Relaxed structures from a DFT study of Al on P's site in free-standing monolayer phosphorene

They can include metastable forms and reference structures, such as a clean host or a free molecule. Learned potentials proposed many of the starting structures, and made any amorphous part.

A slab (AlP143), relaxed in HSE06:
144
Lattice="19.7035 0 0 0 27.4992 0 0 0 18" pbc="T T F"
P 0 26.913 7.539
P 1.722 25.537 7.664
P 17.982 25.537 7.664
P 4.951 25.604 7.833
P 8.223 25.571 7.845
P 11.481 25.571 7.845
P 14.753 25.604 7.833
P 3.311 27.086 7.809
P 6.603 27.064 7.818
P 9.852 27.052 7.826
P 13.1 27.064 7.818
P 16.392 27.086 7.809
P 4.926 2.759 8.019
P 8.209 2.79 7.957
P 11.495 2.79 7.957
P 14.778 2.759 8.019
P 6.566 22.437 8.017
P 9.852 22.421 8.003
P 13.138 22.437 8.017
P 0 22.463 8.038
P 6.553 4.242 8.089
P 13.151 4.242 8.089
P 9.852 4.26 8.053
P 1.646 21.008 8.139
P 4.904 20.996 8.139
P 8.203 20.96 8.102
P 11.501 20.96 8.102
P 14.799 20.996 8.139
P 18.058 21.008 8.139
P 3.278 22.478 8.07
P 16.426 22.478 8.07
P 3.256 4.195 8.18
P 16.448 4.195 8.18
P 1.654 2.679 8.257
P 18.051 2.679 8.257
P 0 4.126 8.281
P 1.637 7.285 8.327
P 4.921 7.312 8.283
P 8.206 7.328 8.252
P 11.498 7.328 8.252
P 14.783 7.312 8.283
P 18.066 7.285 8.327
P 3.269 8.764 8.346
P 6.558 8.788 8.317
P 9.852 8.793 8.307
P 13.146 8.788 8.317
P 16.435 8.764 8.346
P 1.64 16.433 8.334
P 4.919 16.43 8.328
P 8.206 16.429 8.319
P 11.498 16.429 8.319
P 14.785 16.43 8.328
P 18.064 16.433 8.334
P 0 17.899 8.291
P 3.28 17.9 8.288
P 6.562 17.895 8.275
P 9.852 17.892 8.268
P 13.142 17.895 8.275
P 16.424 17.9 8.288
P 0 8.754 8.36
P 1.64 11.865 8.39
P 4.922 11.869 8.379
P 8.208 11.874 8.369
P 11.496 11.874 8.369
P 14.782 11.869 8.379
P 18.064 11.865 8.39
P 0 13.333 8.389
P 3.279 13.335 8.385
P 6.563 13.338 8.374
P 9.852 13.34 8.368
P 13.141 13.338 8.374
P 16.425 13.335 8.385
Al 0 0.353 9.663
P 1.626 24.958 9.801
P 18.078 24.958 9.801
P 6.631 0.342 9.908
P 13.073 0.342 9.909
P 9.852 0.368 9.91
P 3.378 0.276 9.954
P 16.325 0.276 9.954
P 4.981 1.76 10.013
P 8.23 1.831 9.972
P 11.474 1.831 9.972
P 14.723 1.76 10.013
P 6.567 23.382 10.036
P 9.852 23.358 10.027
P 13.137 23.382 10.036
P 0 23.494 10.021
P 8.22 24.83 9.956
P 11.484 24.83 9.956
P 4.958 24.881 9.951
P 14.746 24.881 9.951
P 3.267 23.477 10.081
P 16.436 23.477 10.081
P 6.579 4.931 10.216
P 9.852 4.934 10.185
P 13.125 4.931 10.216
P 8.21 20.272 10.228
P 11.494 20.272 10.228
P 1.784 1.718 10.287
P 17.919 1.718 10.287
P 3.306 4.929 10.286
P 16.398 4.929 10.286
P 4.943 6.404 10.323
P 8.216 6.403 10.284
P 11.488 6.403 10.284
P 14.761 6.404 10.323
P 0 18.814 10.33
P 3.281 18.814 10.327
P 6.567 18.806 10.315
P 9.852 18.803 10.307
P 13.137 18.806 10.315
P 16.423 18.814 10.327
P 1.639 20.285 10.253
P 4.927 20.279 10.254
P 14.777 20.279 10.255
P 18.065 20.285 10.253
P 0 4.927 10.357
P 1.655 6.392 10.376
P 18.049 6.392 10.376
P 0 9.553 10.447
P 3.286 9.554 10.437
P 6.57 9.555 10.415
P 9.852 9.556 10.407
P 13.134 9.555 10.415
P 16.418 9.554 10.437
P 4.927 11.026 10.448
P 8.211 11.028 10.437
P 11.493 11.028 10.437
P 14.777 11.026 10.448
P 6.568 14.182 10.443
P 9.852 14.184 10.437
P 13.136 14.182 10.443
P 1.642 15.653 10.429
P 4.926 15.653 10.423
P 8.209 15.655 10.415
P 11.495 15.655 10.415
P 14.778 15.653 10.423
P 18.062 15.653 10.429
P 1.643 11.024 10.461
P 18.061 11.024 10.461
P 0 14.182 10.456
P 3.284 14.182 10.452
P 16.42 14.182 10.452

A slab (AlP143, charge -1, net moment 1 μB), relaxed in r2SCAN+rVV10:
144
Lattice="19.7268 0 0 0 27.5215 0 0 0 18" pbc="T T F"
P 0 26.995 7.65
P 1.692 25.581 7.818
P 18.035 25.58 7.819
P 4.945 25.629 7.898
P 8.227 25.602 7.889
P 11.5 25.602 7.89
P 14.783 25.629 7.899
P 3.304 27.103 7.897
P 6.599 27.087 7.875
P 9.864 27.076 7.876
P 13.128 27.087 7.876
P 16.424 27.102 7.898
P 4.934 2.753 8.023
P 8.221 2.78 7.969
P 11.507 2.78 7.969
P 14.794 2.753 8.025
P 9.864 4.25 8.038
P 0 22.54 8.044
P 3.289 22.506 8.037
P 6.571 22.465 8.001
P 9.864 22.453 7.992
P 13.156 22.465 8.002
P 16.438 22.506 8.037
P 3.261 4.189 8.139
P 6.564 4.234 8.068
P 13.164 4.233 8.069
P 16.467 4.189 8.14
P 4.915 21.012 8.084
P 8.212 20.992 8.06
P 11.515 20.992 8.06
P 14.813 21.012 8.084
P 1.631 21.062 8.104
P 18.096 21.062 8.104
P 0.001 4.096 8.237
P 1.639 7.277 8.237
P 4.93 7.31 8.199
P 8.217 7.332 8.171
P 11.511 7.332 8.171
P 14.798 7.31 8.199
P 18.089 7.277 8.237
P 3.272 8.759 8.241
P 6.566 8.792 8.217
P 9.864 8.797 8.209
P 13.162 8.792 8.217
P 16.456 8.759 8.242
P 8.217 11.886 8.246
P 11.51 11.886 8.246
P 6.569 13.351 8.248
P 9.864 13.353 8.244
P 13.158 13.351 8.248
P 8.214 16.446 8.207
P 11.513 16.446 8.207
P 1.638 16.461 8.223
P 4.921 16.454 8.215
P 14.806 16.454 8.215
P 18.089 16.461 8.223
P 0 17.933 8.188
P 3.281 17.927 8.183
P 6.57 17.916 8.176
P 9.864 17.909 8.17
P 13.158 17.916 8.176
P 16.446 17.927 8.183
P 1.66 2.655 8.251
P 18.068 2.654 8.253
P 0.001 8.75 8.253
P 1.641 11.876 8.263
P 4.926 11.881 8.253
P 14.802 11.881 8.253
P 18.086 11.876 8.263
P 0.001 13.346 8.258
P 3.282 13.347 8.254
P 16.446 13.347 8.254
Al 0.002 0.191 9.895
P 3.371 0.329 10.032
P 16.357 0.329 10.034
P 6.63 0.368 9.968
P 9.864 0.384 9.966
P 13.097 0.368 9.968
P 8.239 1.848 10.009
P 11.488 1.848 10.01
P 9.864 23.357 10.044
P 8.225 24.825 9.998
P 11.503 24.825 9.998
P 4.951 24.86 10.009
P 14.777 24.859 10.01
P 1.629 24.97 9.979
P 18.099 24.97 9.979
P 4.987 1.8 10.052
P 14.741 1.799 10.053
P 3.265 23.449 10.086
P 6.572 23.372 10.051
P 13.155 23.371 10.052
P 16.462 23.448 10.086
P 0.001 23.49 10.1
P 3.311 4.953 10.243
P 6.587 4.967 10.192
P 9.864 4.973 10.165
P 13.141 4.967 10.192
P 16.417 4.953 10.244
P 8.224 6.441 10.231
P 11.504 6.441 10.232
P 3.279 18.815 10.25
P 6.572 18.795 10.242
P 9.864 18.791 10.233
P 13.155 18.795 10.242
P 16.449 18.814 10.25
P 1.64 20.291 10.221
P 4.932 20.273 10.203
P 8.219 20.261 10.183
P 11.508 20.261 10.183
P 14.795 20.273 10.203
P 18.087 20.291 10.221
P 1.746 1.741 10.288
P 17.982 1.74 10.289
P 0.001 4.938 10.31
P 1.652 6.411 10.31
P 4.944 6.436 10.265
P 14.783 6.436 10.265
P 18.077 6.411 10.311
P 0.001 9.57 10.345
P 3.288 9.572 10.336
P 6.577 9.579 10.319
P 9.864 9.582 10.313
P 13.151 9.58 10.319
P 16.439 9.572 10.336
P 1.644 11.042 10.35
P 4.929 11.046 10.338
P 14.799 11.046 10.338
P 8.219 11.052 10.331
P 11.508 11.052 10.331
P 0 14.191 10.341
P 3.285 14.191 10.337
P 6.572 14.191 10.331
P 9.864 14.19 10.328
P 13.155 14.191 10.331
P 16.443 14.191 10.337
P 1.643 15.664 10.326
P 4.928 15.663 10.318
P 8.218 15.66 10.31
P 11.509 15.66 10.31
P 14.8 15.663 10.318
P 18.085 15.664 10.326
P 0 18.817 10.258
P 18.084 11.042 10.35

A slab (AlP143, charge -1, net moment 1 μB), relaxed in HSE06:
144
Lattice="19.7035 0 0 0 27.4992 0 0 0 18" pbc="T T F"
P 0 26.967 7.677
P 1.688 25.553 7.836
P 18.016 25.553 7.836
P 4.935 25.606 7.907
P 8.216 25.578 7.893
P 11.488 25.578 7.894
P 14.769 25.606 7.908
P 3.293 27.077 7.912
P 6.589 27.061 7.88
P 9.852 27.051 7.879
P 13.115 27.061 7.881
P 16.411 27.077 7.913
P 4.927 2.751 8.018
P 8.21 2.773 7.969
P 11.494 2.774 7.969
P 14.777 2.751 8.018
P 9.852 4.242 8.036
P 6.565 22.445 7.998
P 9.852 22.435 7.991
P 13.139 22.446 7.999
P 0 22.52 8.043
P 3.289 22.485 8.029
P 16.415 22.485 8.03
P 3.26 4.193 8.126
P 6.557 4.228 8.063
P 13.147 4.228 8.064
P 16.444 4.193 8.126
P 1.63 21.041 8.091
P 4.912 20.992 8.074
P 8.204 20.973 8.056
P 11.5 20.973 8.056
P 14.792 20.992 8.075
P 18.074 21.041 8.091
P 1.662 2.66 8.24
P 18.042 2.66 8.24
P 0 4.098 8.223
P 1.637 7.273 8.221
P 4.926 7.305 8.187
P 8.208 7.325 8.164
P 11.496 7.325 8.165
P 14.778 7.305 8.188
P 18.066 7.273 8.221
P 0 8.744 8.239
P 3.269 8.753 8.228
P 6.559 8.785 8.208
P 9.852 8.791 8.203
P 13.145 8.785 8.209
P 16.434 8.753 8.229
P 1.64 11.863 8.248
P 4.922 11.868 8.242
P 8.208 11.873 8.239
P 11.496 11.873 8.24
P 14.782 11.868 8.243
P 18.064 11.863 8.249
P 0 13.332 8.244
P 3.279 13.334 8.242
P 6.563 13.337 8.239
P 9.852 13.34 8.238
P 13.141 13.337 8.239
P 16.425 13.334 8.242
P 1.638 16.441 8.206
P 4.918 16.436 8.202
P 8.206 16.427 8.198
P 11.498 16.427 8.198
P 14.786 16.436 8.203
P 18.066 16.441 8.206
P 0 17.913 8.172
P 3.279 17.907 8.168
P 6.564 17.897 8.165
P 9.852 17.891 8.161
P 13.14 17.897 8.166
P 16.425 17.908 8.169
Al 0 0.208 9.918
P 3.36 0.334 10.029
P 16.344 0.335 10.03
P 6.619 0.367 9.958
P 9.852 0.381 9.955
P 13.085 0.368 9.959
P 4.978 1.801 10.037
P 8.229 1.846 9.998
P 11.475 1.846 9.998
P 14.726 1.801 10.037
P 6.566 23.345 10.039
P 9.852 23.333 10.033
P 13.138 23.346 10.039
P 4.943 24.831 10.002
P 8.214 24.8 9.989
P 11.489 24.8 9.989
P 14.76 24.831 10.003
P 1.634 24.927 9.978
P 18.07 24.927 9.978
P 9.852 4.969 10.149
P 3.267 23.409 10.068
P 16.437 23.409 10.069
P 0 23.452 10.087
P 3.307 4.953 10.219
P 6.577 4.965 10.173
P 13.126 4.965 10.173
P 16.397 4.953 10.22
P 4.938 6.435 10.242
P 8.214 6.437 10.212
P 11.49 6.437 10.213
P 14.766 6.435 10.242
P 0 18.794 10.227
P 3.276 18.791 10.222
P 6.565 18.773 10.219
P 9.852 18.77 10.213
P 13.139 18.773 10.219
P 16.428 18.791 10.223
P 4.927 20.249 10.178
P 8.21 20.238 10.165
P 11.494 20.238 10.165
P 14.777 20.249 10.179
P 1.639 20.266 10.19
P 18.065 20.266 10.191
P 1.747 1.765 10.272
P 17.957 1.766 10.273
P 0 4.94 10.284
P 1.649 6.41 10.282
P 18.054 6.41 10.283
P 0 9.56 10.318
P 3.284 9.562 10.311
P 6.568 9.57 10.298
P 9.852 9.573 10.295
P 13.135 9.57 10.299
P 16.42 9.562 10.312
P 1.641 11.031 10.323
P 4.923 11.036 10.315
P 8.209 11.042 10.312
P 11.495 11.042 10.312
P 14.781 11.036 10.316
P 18.063 11.032 10.323
P 0 14.176 10.313
P 3.281 14.176 10.311
P 6.564 14.176 10.309
P 9.852 14.175 10.308
P 13.14 14.176 10.309
P 16.423 14.176 10.312
P 1.64 15.648 10.296
P 4.922 15.647 10.292
P 8.208 15.644 10.289
P 11.496 15.645 10.29
P 14.782 15.647 10.293
P 18.064 15.648 10.296

A slab (AlP143, charge -2), relaxed in r2SCAN+rVV10:
144
Lattice="19.7268 0 0 0 27.5215 0 0 0 18" pbc="T T F"
P 0.064 27 7.497
P 1.742 25.585 7.891
P 5.004 25.639 7.907
P 8.274 25.628 7.875
P 11.542 25.616 7.878
P 3.355 27.103 7.915
P 6.644 27.11 7.886
P 9.913 27.1 7.872
P 13.196 27.069 7.917
P 8.23 2.808 8.008
P 11.52 2.808 8
P 6.573 22.434 8.016
P 9.865 22.403 7.991
P 13.166 22.391 7.997
P 14.837 25.596 7.991
P 16.447 27.098 7.985
P 4.95 2.755 8.091
P 14.795 2.779 8.06
P 6.568 4.255 8.137
P 9.873 4.275 8.099
P 13.168 4.268 8.117
P 11.513 20.944 8.096
P 14.782 20.884 8.089
P 4.892 21.006 8.146
P 8.205 20.952 8.094
P 3.297 22.538 8.106
P 16.374 22.471 8.15
P 18.069 2.669 8.24
P 3.244 4.144 8.249
P 16.475 4.208 8.192
P 18.117 21.138 8.229
P 18.119 25.642 8.156
P 1.656 2.604 8.332
P 0.026 4.084 8.287
P 4.922 7.314 8.318
P 8.216 7.348 8.284
P 14.801 7.329 8.302
P 18.09 7.288 8.343
P 11.51 7.355 8.276
P 9.86 8.817 8.336
P 13.165 8.809 8.343
P 8.196 16.418 8.337
P 11.499 16.4 8.331
P 14.81 16.458 8.348
P 3.261 17.939 8.305
P 6.556 17.895 8.286
P 9.854 17.867 8.265
P 13.136 17.89 8.278
P 16.442 17.947 8.308
P 19.721 17.963 8.331
P 1.556 21.2 8.265
P 19.669 22.709 8.263
P 1.64 7.281 8.354
P 0.004 8.755 8.385
P 3.268 8.766 8.378
P 6.556 8.796 8.352
P 16.461 8.774 8.367
P 1.632 11.883 8.422
P 4.913 11.882 8.411
P 8.204 11.884 8.4
P 11.507 11.891 8.399
P 14.801 11.889 8.405
P 18.083 11.887 8.419
P 6.556 13.349 8.402
P 9.852 13.349 8.399
P 3.272 13.351 8.413
P 13.155 13.356 8.398
P 16.443 13.358 8.407
P 19.721 13.356 8.416
P 1.619 16.478 8.371
P 4.893 16.456 8.355
P 18.088 16.486 8.372
Al 19.702 0.069 9.774
P 6.668 0.365 9.99
P 9.896 0.388 9.967
P 13.124 0.372 10.004
P 8.27 1.848 10.033
P 11.514 1.85 10.03
P 9.89 23.349 10.019
P 13.175 23.347 10.036
P 6.629 23.383 10.047
P 8.275 24.823 9.973
P 11.535 24.791 9.961
P 5.04 24.884 10.018
P 3.425 0.296 10.053
P 16.352 0.367 10.076
P 5.019 1.789 10.101
P 14.737 1.839 10.091
P 16.465 23.321 10.144
P 3.364 23.489 10.127
P 14.845 24.756 10.08
P 1.754 25.008 10.089
P 18.032 1.722 10.249
P 9.872 4.963 10.238
P 8.218 20.267 10.231
P 11.498 20.258 10.236
P 14.762 20.3 10.242
P 1.729 1.608 10.345
P 3.309 4.918 10.349
P 16.422 4.929 10.312
P 6.594 4.952 10.271
P 13.143 4.959 10.255
P 8.229 6.428 10.33
P 11.508 6.434 10.322
P 6.562 18.816 10.33
P 9.854 18.794 10.307
P 13.143 18.794 10.325
P 4.931 20.304 10.274
P 18.074 20.358 10.34
P 0.015 23.71 10.334
P -0.001 4.902 10.374
P 1.647 6.376 10.412
P 4.94 6.407 10.37
P 14.792 6.418 10.353
P 18.083 6.382 10.4
P 9.86 9.575 10.449
P 11.493 15.66 10.446
P 3.261 18.869 10.356
P 16.439 18.869 10.358
P 19.715 18.879 10.39
P 1.63 20.355 10.36
P 18.468 25.545 10.351
P 3.281 9.561 10.479
P 6.568 9.566 10.461
P 13.151 9.573 10.455
P 16.438 9.564 10.471
P 19.722 9.559 10.484
P 1.637 11.033 10.503
P 4.922 11.036 10.493
P 8.21 11.041 10.48
P 11.507 11.047 10.479
P 14.798 11.041 10.486
P 18.082 11.035 10.5
P 3.27 14.207 10.492
P 6.555 14.201 10.48
P 9.848 14.185 10.481
P 13.153 14.203 10.477
P 16.437 14.213 10.487
P 19.717 14.214 10.495
P 1.633 15.685 10.477
P 4.913 15.677 10.464
P 8.207 15.663 10.451
P 14.792 15.684 10.458
P 18.077 15.69 10.477

A slab (AlP143, charge -2), relaxed in r2SCAN+rVV10:
144
Lattice="19.7268 0 0 0 27.5215 0 0 0 18" pbc="T T F"
P 0 26.976 7.514
P 1.711 25.577 7.682
P 18.017 25.576 7.681
P 4.959 25.628 7.829
P 8.23 25.599 7.849
P 11.496 25.6 7.848
P 14.768 25.628 7.829
P 3.317 27.105 7.815
P 6.609 27.092 7.828
P 9.863 27.075 7.836
P 13.117 27.092 7.828
P 16.41 27.104 7.813
P 4.935 2.759 8.045
P 8.218 2.795 7.978
P 11.508 2.794 7.978
P 14.792 2.76 8.045
P 9.863 22.436 7.992
P 0 22.504 8.013
P 3.282 22.494 8.041
P 6.568 22.456 8.002
P 13.158 22.456 8.002
P 16.445 22.494 8.04
P 6.56 4.245 8.11
P 13.166 4.245 8.111
P 9.863 4.262 8.075
P 1.637 21.04 8.123
P 4.907 21.008 8.125
P 8.209 20.979 8.083
P 11.518 20.979 8.083
P 14.82 21.008 8.125
P 18.09 21.04 8.123
P 3.25 4.172 8.2
P 16.476 4.174 8.201
P 1.648 2.645 8.283
P 18.079 2.646 8.285
P 0.001 4.096 8.297
P 1.638 7.284 8.341
P 4.929 7.318 8.293
P 8.215 7.338 8.26
P 11.511 7.338 8.26
P 14.798 7.318 8.294
P 18.089 7.284 8.341
P 3.271 8.765 8.349
P 6.565 8.797 8.321
P 9.863 8.801 8.31
P 13.161 8.798 8.321
P 16.456 8.764 8.349
P 4.92 16.45 8.32
P 8.21 16.448 8.309
P 11.516 16.448 8.309
P 14.806 16.45 8.32
P 1.638 16.457 8.327
P 18.089 16.457 8.327
P 0 17.925 8.272
P 3.281 17.918 8.267
P 6.564 17.915 8.261
P 9.863 17.904 8.256
P 13.163 17.915 8.261
P 16.445 17.918 8.267
P 0 8.756 8.363
P 1.64 11.881 8.392
P 4.926 11.886 8.379
P 8.215 11.89 8.369
P 11.511 11.89 8.369
P 14.8 11.886 8.379
P 18.086 11.881 8.392
P 0 13.349 8.381
P 3.281 13.349 8.376
P 16.445 13.349 8.377
P 6.569 13.355 8.371
P 9.863 13.353 8.366
P 13.157 13.355 8.371
Al 0.001 0.175 9.739
P 6.638 0.338 9.945
P 13.089 0.338 9.945
P 9.863 0.368 9.945
P 1.601 25.013 9.856
P 18.126 25.012 9.855
P 3.386 0.275 9.985
P 16.341 0.275 9.983
P 8.237 1.826 10.011
P 11.489 1.826 10.011
P 6.566 23.394 10.043
P 9.863 23.375 10.039
P 13.161 23.394 10.043
P 8.224 24.84 9.976
P 11.502 24.84 9.975
P 4.955 24.893 9.966
P 14.772 24.893 9.966
P 4.989 1.758 10.059
P 14.738 1.758 10.059
P 0 23.524 10.053
P 3.247 23.518 10.084
P 16.479 23.518 10.084
P 9.863 4.949 10.226
P 8.216 20.291 10.231
P 11.51 20.291 10.231
P 1.753 1.665 10.302
P 17.976 1.664 10.302
P 3.311 4.927 10.317
P 6.587 4.94 10.257
P 13.139 4.941 10.258
P 16.416 4.927 10.319
P 8.223 6.416 10.318
P 11.503 6.416 10.318
P 0 18.842 10.341
P 3.275 18.845 10.333
P 6.571 18.825 10.323
P 9.863 18.827 10.313
P 13.155 18.825 10.323
P 16.452 18.845 10.333
P 1.636 20.317 10.273
P 4.929 20.3 10.266
P 14.798 20.3 10.266
P 18.091 20.317 10.272
P 0 4.917 10.384
P 1.654 6.386 10.408
P 4.945 6.408 10.354
P 14.782 6.408 10.355
P 18.073 6.386 10.409
P 6.576 9.571 10.439
P 9.863 9.573 10.431
P 13.151 9.571 10.439
P 4.928 15.675 10.442
P 8.217 15.675 10.429
P 11.509 15.675 10.429
P 14.798 15.675 10.442
P 0 9.565 10.466
P 3.289 9.568 10.458
P 16.438 9.568 10.458
P 1.644 11.037 10.486
P 4.931 11.04 10.471
P 8.219 11.043 10.46
P 11.507 11.043 10.46
P 14.795 11.04 10.471
P 18.083 11.037 10.486
P 0 14.205 10.471
P 3.284 14.206 10.467
P 6.573 14.204 10.461
P 9.863 14.206 10.455
P 13.154 14.204 10.461
P 16.443 14.206 10.468
P 1.642 15.677 10.451
P 18.085 15.677 10.451

A slab (AlP143, charge -2, net moment 2 μB), relaxed in r2SCAN+rVV10:
144
Lattice="19.7268 0 0 0 27.5215 0 0 0 18" pbc="T T F"
P 0.014 27.001 7.723
P 1.705 25.584 7.854
P 4.959 25.63 7.927
P 8.242 25.601 7.909
P 11.512 25.601 7.908
P 14.795 25.629 7.926
P 18.05 25.584 7.853
P 3.318 27.1 7.929
P 6.615 27.084 7.897
P 9.877 27.073 7.891
P 13.14 27.084 7.896
P 16.436 27.1 7.927
P 4.952 2.746 8.002
P 14.802 2.747 7.999
P 8.236 2.766 7.952
P 11.518 2.766 7.95
P 6.583 4.224 8.021
P 9.877 4.236 7.993
P 13.17 4.224 8.018
P 8.23 21.002 8.037
P 11.524 21.002 8.036
P 0.014 22.543 8.041
P 3.308 22.511 8.033
P 6.591 22.474 7.999
P 9.877 22.465 7.99
P 13.163 22.474 7.998
P 16.446 22.511 8.033
P 3.283 4.19 8.089
P 16.472 4.191 8.087
P 1.655 7.278 8.144
P 4.948 7.309 8.108
P 8.233 7.331 8.081
P 11.521 7.33 8.079
P 14.806 7.309 8.105
P 18.1 7.278 8.143
P 0.014 8.748 8.146
P 3.29 8.758 8.136
P 6.583 8.79 8.111
P 9.877 8.798 8.102
P 13.171 8.79 8.108
P 16.465 8.758 8.134
P 1.657 11.88 8.146
P 4.944 11.885 8.138
P 8.233 11.89 8.13
P 11.52 11.89 8.129
P 14.81 11.884 8.135
P 18.098 11.88 8.145
P 0.014 13.348 8.146
P 3.299 13.351 8.143
P 6.586 13.354 8.135
P 9.877 13.359 8.13
P 13.167 13.354 8.133
P 16.455 13.35 8.14
P 1.655 16.468 8.135
P 4.94 16.462 8.128
P 8.231 16.452 8.119
P 11.522 16.452 8.118
P 14.814 16.462 8.125
P 18.1 16.468 8.133
P 0.014 17.939 8.12
P 3.299 17.933 8.116
P 6.589 17.923 8.108
P 9.877 17.917 8.099
P 13.165 17.923 8.106
P 16.455 17.933 8.114
P 4.936 21.021 8.058
P 14.818 21.021 8.057
P 1.648 21.067 8.077
P 18.106 21.067 8.076
P 1.679 2.661 8.222
P 18.076 2.661 8.218
P 0.014 4.098 8.186
Al 0.014 0.223 9.965
P 6.644 0.383 9.989
P 9.878 0.395 9.985
P 13.111 0.384 9.987
P 5.005 1.821 10.05
P 14.75 1.822 10.046
P 8.256 1.862 10.015
P 11.499 1.862 10.014
P 4.968 24.844 10.038
P 8.24 24.816 10.025
P 11.514 24.817 10.024
P 14.786 24.845 10.037
P 1.653 24.939 10.004
P 18.101 24.939 10.003
P 3.382 0.359 10.057
P 16.372 0.359 10.054
P 6.603 4.991 10.14
P 9.877 4.995 10.117
P 13.151 4.991 10.137
P 9.877 23.348 10.062
P 3.289 23.422 10.095
P 6.592 23.36 10.068
P 13.162 23.36 10.067
P 16.465 23.423 10.095
P 0.014 23.466 10.106
P 0.014 4.965 10.249
P 3.328 4.98 10.186
P 16.426 4.98 10.184
P 1.666 6.436 10.231
P 18.088 6.435 10.23
P 4.962 6.461 10.191
P 8.24 6.464 10.163
P 11.515 6.464 10.161
P 14.792 6.461 10.189
P 0.013 9.579 10.237
P 3.304 9.581 10.231
P 6.594 9.59 10.218
P 9.877 9.591 10.214
P 13.16 9.589 10.216
P 16.45 9.581 10.23
P 1.658 11.048 10.238
P 18.095 11.049 10.237
P 4.946 11.053 10.232
P 8.235 11.062 10.228
P 11.52 11.061 10.226
P 14.808 11.053 10.229
P 0.013 14.183 10.237
P 3.301 14.182 10.237
P 6.589 14.182 10.234
P 9.877 14.18 10.233
P 13.165 14.182 10.232
P 16.452 14.182 10.234
P 8.234 15.649 10.227
P 11.52 15.65 10.226
P 1.657 15.652 10.233
P 4.945 15.651 10.23
P 14.809 15.651 10.227
P 18.096 15.652 10.231
P 0.014 18.796 10.203
P 3.297 18.794 10.198
P 6.59 18.775 10.196
P 9.877 18.77 10.188
P 13.164 18.775 10.194
P 16.457 18.793 10.197
P 8.236 20.24 10.16
P 11.518 20.24 10.159
P 1.656 20.268 10.184
P 4.951 20.252 10.171
P 14.803 20.251 10.17
P 18.098 20.268 10.183
P 1.761 1.783 10.277
P 17.993 1.783 10.273

A slab (AlP143, charge -2), relaxed in HSE06:
144
Lattice="19.7035 0 0 0 27.4992 0 0 0 18" pbc="T T F"
P 0.059 26.961 7.56
P 8.26 25.601 7.948
P 9.845 22.392 8.037
P 13.144 22.374 8.047
P 1.739 25.549 7.963
P 4.992 25.614 7.982
P 11.527 25.587 7.955
P 13.185 27.031 8.003
P 3.343 27.074 7.998
P 6.632 27.081 7.964
P 9.899 27.07 7.951
P 8.213 2.782 8.071
P 11.499 2.782 8.06
P 14.772 2.758 8.12
P 9.855 4.249 8.142
P 8.184 20.943 8.119
P 11.489 20.931 8.123
P 14.754 20.863 8.115
P 6.556 22.426 8.065
P 14.825 25.559 8.082
P 16.427 27.066 8.076
P 4.936 2.729 8.154
P 6.551 4.227 8.184
P 13.146 4.243 8.159
P 16.447 4.192 8.231
P 9.832 17.859 8.238
P 4.874 21.001 8.176
P 16.338 22.448 8.208
P 3.283 22.533 8.162
P 18.038 2.657 8.295
P 0.021 4.064 8.336
P 3.232 4.12 8.297
P 1.63 7.252 8.35
P 4.908 7.284 8.314
P 8.198 7.315 8.28
P 11.487 7.323 8.271
P 14.775 7.3 8.295
P 18.061 7.261 8.337
P 16.432 8.746 8.34
P 6.54 8.765 8.326
P 9.839 8.786 8.31
P 13.14 8.78 8.315
P 8.186 11.862 8.344
P 11.483 11.869 8.342
P 14.773 11.87 8.348
P 6.54 13.328 8.341
P 9.831 13.328 8.338
P 13.129 13.336 8.337
P 16.414 13.339 8.348
P 4.876 16.448 8.311
P 8.175 16.409 8.292
P 11.475 16.39 8.287
P 1.605 16.472 8.332
P 14.784 16.453 8.306
P 18.056 16.482 8.333
P 3.247 17.932 8.286
P 6.539 17.887 8.26
P 13.108 17.881 8.253
P 16.412 17.944 8.296
P 19.687 17.96 8.318
P 18.089 21.128 8.271
P 1.537 21.202 8.307
P 18.099 25.619 8.258
P 1.649 2.584 8.401
P 3.256 8.736 8.353
P 19.7 8.727 8.359
P 1.62 11.863 8.364
P 4.898 11.86 8.354
P 18.051 11.867 8.361
P 3.259 13.331 8.352
P 19.689 13.337 8.357
P 19.627 22.711 8.353
Al 19.679 0.079 9.824
P 9.879 0.381 10.032
P 8.26 24.788 10.03
P 11.514 24.751 10.021
P 3.417 0.282 10.123
P 6.657 0.356 10.056
P 13.105 0.368 10.073
P 16.329 0.364 10.149
P 8.255 1.842 10.093
P 11.495 1.845 10.086
P 14.716 1.837 10.149
P 6.614 23.348 10.095
P 9.869 23.31 10.065
P 13.153 23.304 10.086
P 5.031 24.856 10.079
P 1.756 24.975 10.143
P 5.007 1.779 10.162
P 8.198 20.224 10.233
P 11.473 20.214 10.239
P 14.73 20.261 10.25
P 16.428 23.246 10.21
P 3.359 23.456 10.181
P 14.825 24.707 10.155
P 18.004 1.73 10.304
P 16.394 4.938 10.33
P 6.578 4.955 10.295
P 9.853 4.965 10.258
P 13.12 4.963 10.274
P 8.212 6.431 10.329
P 11.487 6.438 10.319
P 14.765 6.424 10.349
P 9.832 18.749 10.284
P 13.116 18.75 10.304
P 3.248 18.827 10.337
P 6.545 18.773 10.308
P 16.404 18.828 10.348
P 4.917 20.261 10.279
P 1.729 1.609 10.415
P 3.298 4.926 10.373
P 19.693 4.911 10.399
P 1.637 6.383 10.411
P 4.928 6.413 10.37
P 18.052 6.391 10.397
P 3.268 9.558 10.43
P 6.552 9.562 10.412
P 9.84 9.571 10.4
P 13.126 9.569 10.404
P 16.41 9.561 10.421
P 19.69 9.557 10.434
P 1.627 11.028 10.438
P 4.908 11.03 10.428
P 8.192 11.035 10.417
P 11.484 11.041 10.415
P 14.771 11.036 10.421
P 18.051 11.031 10.434
P 3.258 14.18 10.419
P 6.538 14.174 10.408
P 9.827 14.16 10.408
P 13.127 14.178 10.405
P 16.407 14.189 10.416
P 19.684 14.188 10.425
P 4.899 15.648 10.398
P 8.187 15.635 10.386
P 11.47 15.632 10.384
P 1.622 15.656 10.414
P 14.763 15.657 10.394
P 18.046 15.662 10.414
P 19.681 18.84 10.378
P 1.619 20.314 10.367
P 18.038 20.316 10.354
P 0.006 23.691 10.413
P 18.465 25.55 10.44
